Simulation summary

Crystal, Space group, Case, Method, Remark, Result
"dried amorphous SiO2 surface with strained, exposed Si and a free OH density of 1.4 nm⁻²", -, "N atom (in C6H16HfN2; bonded to 2 C and Hf, and to Si of the surface) of reacted Hf(NEtMe)4 (split into C6H16HfN2 (on O and Si) and 2 × C3H8N (on Si)), 0.69 nm⁻² coverage", PBEsol ΔSCF on r²SCAN+rVV10 geometries, "not checked against measurements; one small patch, and a learned potential made the glass; the surface is metastable, as it has a lower form; other products may be lower", core-level N 1s binding-energy shift (relative to N bonded to 2 C and Hf in gaseous Hf(NEtMe)4) 1.69 eV
(111) face of silicon with F at a coverage of 7.8 nm⁻² substituting for H in an original termination of one H per outermost atom, -, "recoil ejection of F from the surface, momentum imparted along the outward normal to the topmost atom, F, held to the surface by 1 F-Si bond, 1.15 nm² surface cell at 0 K", DFT (r2SCAN), Bader's method divides the host's own bonds unreliably, mean Bader charge of the Si bonded to it (before the kick) 0.76 e
a-InGaZnO4, -, "In atom (bonded to 5 O; to 6 O without the defect; 2.37 Å from the defect) at an O vacancy (charge 0; the missing O was bonded to 1 In and 3 Ga; nearest metals Ga at 1.8 Å, Ga at 2.3 Å, Ga at 2.3 Å, In at 2.4 Å and Ga at 3.6 Å)", LAK on r²SCAN geometries, "such values missed their lab check, which had only other elements; a learned potential made the glass; it may ionize in a larger cell; the sign means little, as η is near 1", quadrupole coupling C_Q of ¹¹⁵In -156 MHz
TiSi, Pnma, Si on Ti's site paired with one Ti vacancy, DFT (r2SCAN), this method missed its lab check on diffusion in compounds; its lowest form is 2 × Ti vacancy plus Si interstitial; a lower path may exist; uses lower magnetic states in which it wasn't relaxed, "migration barrier (along a) 3.35 eV; activation energy of diffusion, formation plus migration (along a, stoichiometric crystal at 300 °C) 9.05 eV; saddle-point energy relative to the unreconstructed defect (along a) 3.32 eV; migration barrier (along b) 2.48 eV; activation energy of diffusion, formation plus migration (along b, stoichiometric crystal at 300 °C) 8.18 eV; migration barrier counted from the lowest metastable state on its path (along b) 2.40 eV"
amorphous ternary oxide containing gallium and zinc in a mole ratio of 1 to 2, -, "Ga atom (bonded to 4 O; 3.61 Å from the defect) at an O vacancy holding one H (charge +1; as H on metal; the missing O was bonded to 2 Ga and 2 Zn; nearest metals Ga at 1.7 Å, Zn at 2.5 Å, Zn at 2.7 Å, Zn at 3.4 Å and Ga at 3.6 Å)", DFT (r2SCAN), "such values missed their lab check; a learned potential made the glass; includes a lasting rearrangement of the glass; the sign means little, as η is near 1", quadrupole coupling C_Q of ⁷¹Ga -7.1 MHz; field-gradient asymmetry η 1
gaseous GaCl2(dmp), -, dmp: 3-dimethylaminopropyl, PBE0-D3(BJ), -, Ga-Cl distance (centre to ligand) 2.169 Å; Ga-C distance (centre to ligand) 1.966 Å; Ga-N distance (centre to ligand) 2.122 Å; intrinsic atomic orbital charge on the central Ga 0.76 e; Bader charge on the central Ga 1.52 e
gas-phase reaction Si(CH3)3(OC(CH3)(CHC(CH3)(O))) → Si(CH3)3(OH) + CH3C(O)CHCCH2, -, -, r²SCAN-D4//PBE0-D3(BJ), the same calculation in ωB97M-V missed its lab check on main-group barriers, activation enthalpy at 298 K (one step) 292.3 kJ/mol
two adjacent Se vacancies on the same face of suspended single-layer 1T-SnSe2, -, -, hybrid DFT (HSE06), "such sites, shapes and spins missed their lab check", net spin moment (charge +2) 0.0 μB; net spin moment (charge 0) 0.0 μB; net spin moment (charge -1) 1 μB; net spin moment (charge -2) 0.0 μB
the reaction W(C2H4)Cl4* → WCl4* + C2H4* on W(110), -, -, RPBE//rev-vdW-DF2, -, activation barrier from the adsorbed reactant 0.53 eV
amorphous indium gallium zinc oxide with an atomic ratio of In:Ga:Zn = 1:1:4, -, "O atom (neighbours Zn at 1.93 Å (which has 4 O), Zn at 1.95 Å (4 O), Zn at 1.99 Å (4 O), Zn at 2.03 Å (3 O); 2.96 Å from the defect) at an O vacancy (charge 0; the missing O was bonded to 1 In, 1 Ga and 1 Zn; nearest metals In at 1.1 Å, Zn at 1.8 Å, Ga at 2.9 Å, Zn at 3.1 Å and Zn at 3.3 Å), broadened by 1 eV, energy scale aligned to the experimental peak of ZnO", r²SCAN with a full core hole, not checked against measurements; a learned potential made the glass, peak cross-section of the O K-edge absorption (1st of 2 peaks) 1.07 Mb; peak cross-section of the O K-edge absorption (2nd of 2 peaks) 0.37 Mb
cubic aluminium (Al), "Fm-3m, #225", "(111) cleavage through a layer of substitutional Te on Al sites, Te areal density 3.63 nm⁻², i.e. 1 per 4 in-plane primitive cells, uncharged cell, interlayer spacing 2.30 Å at the cut", DFT (r2SCAN), not checked against measurements; the guests' form in the crystal is probably only metastable, relaxed work of separation (both faces together) 0.368 J/m²
Cu adatom at a close-packed step on Cu(100) with Ni at alternate step-edge sites, -, -, DFT (PBEsol), the same calculation in r2SCAN+rVV10 missed its lab check on metal adatoms; the added element's arrangement is assumed, "adsorption energy at the step's foot, from the free atom (negative if bound) -3.879 eV"
entrance-channel complex of the gas-phase MoCl4 + AlH(CH3)2 → MoHCl3 + Al(CH3)2Cl exchange reaction, -, triplet state, PBE0-D3(BJ)//ωB97X-D3(BJ), not checked against measurements, enthalpy at 298 K relative to the separated reactants -53.0 kJ/mol
gaseous CrF3⁻, -, "quintet, anion of: chromium trifluoride", ωB97X-D3(BJ), -, shortest Cr-F distance (center to ligand) 1.871 Å; longest Cr-F distance (center to ligand) 1.905 Å; smallest F-Cr-F angle 110 degrees; largest F-Cr-F angle 140 degrees
(01-12) surface of α-AlF3 at its pentacoordinate site, -, "reaction AlBr* + F* + HBr(g) → AlBr2* + HF(g) at a top Al atom (originally bonded to 5 F), lateral cell area of 1.92 nm²", RPBE//r²SCAN+rVV10, not checked against measurements; a state may be metastable, reaction energy of the ligand's uptake 0.91 eV
amorphous Ga-Zn oxide (Ga:Zn = 2:1), -, "Ga atom (bonded to 4 O; 2.99 Å from the defect) at an O vacancy holding two H (charge 0; as two H on metals; the missing O was bonded to 3 Ga; nearest metals Ga at 1.6 Å, Ga at 2.2 Å, Ga at 3.1 Å, Zn at 3.2 Å and Ga at 3.3 Å)", LAK on r²SCAN geometries, such values missed their lab check; a learned potential made the glass, quadrupole coupling C_Q of ⁷¹Ga 22.1 MHz